Simulation summary

Crystal & System & Functional & Remark & Result \\
\hline
interstitial H near the interface of amorphous La2O3 on amorphous SiO2 & 3.5 Å into the amorphous SiO2 from interface 2, bonded to 1 O at charge +1, bonded to 1 Si at charge -1 & TASK & one site in one model; not converged with the cell's size; its depth differs with its charge; the same calculation in HSE06 missed its lab check & E(+1/-1) − EV, with EV of amorphous La2O3 2.65 eV \\
interstitial H near the interface of amorphous La2O3 on amorphous HfO2 & 2.6 Å into the amorphous HfO2 from interface 1, bonded to 1 O at charge +1, bonded to 1 Hf + 2 La at charge -1 & HSE06 & one site in one model; a metastable level; the H stays a proton, with its electrons on the stack's own atoms; a charge may be bound only by the small cell; its depth differs with its charge; this method missed its lab check & E(0/-1) − EV, with EV of amorphous La2O3 1.54 eV; CTL (0/-1) depth below the a-La2O3 CBM 3.18 eV; E(0/-1) − EV, with EV of amorphous HfO2 2.22 eV; CTL (0/-1) depth below the a-HfO2 CBM 3.34 eV \\